Simulation summary

crystal  case  theory  remark  result
non-crystalline ZrO<sub>2</sub> confined between the (001) faces of two TiN electrodes  O atom (bonded to 2 Zr at 1.94 to 2.02 Å with an angle of 110°; 3.8 Å into the amorphous ZrO2 from the electrode's outer plane) in a stack  r2SCAN ΔSCF  atoms' shifts narrowly missed their lab check; one small model of the interface; the stack has a lower, rebuilt form; the shift's zero is unsure by a few tenths of an eV  oxygen 1s binding energy minus its average over the amorphous ZrO<sub>2</sub> region 3 to 5.5 Å away from the metal -0.97 eV
a-In-Ga-O (cation ratio In:Ga = 1:1)  O atom (of a hydroxyl; neighbours Ga at 1.98 Å (which has 5 O), Ga at 2.04 Å (5 O), In at 2.44 Å (5 O); H at 1.001 Å; 1.0 Å from the defect) at interstitial H (charge -1; as a hydroxyl; nearest metals Ga at 2.4 Å, Ga at 2.5 Å, Ga at 2.5 Å, Ga at 2.8 Å and In at 2.9 Å)  HSE06 ΔSCF on r2SCAN geometries  a learned potential made the glass; it may ionize in a larger cell; metals trap two of the electrons, and in HSE06 such forms are almost never as stable as charge +1; includes a lasting rearrangement of the glass; without the cell's charged background, about 0.2 eV higher per unit of positive charge  ΔBE(O 1s) relative to the O mean in the defect-free film 0.77 eV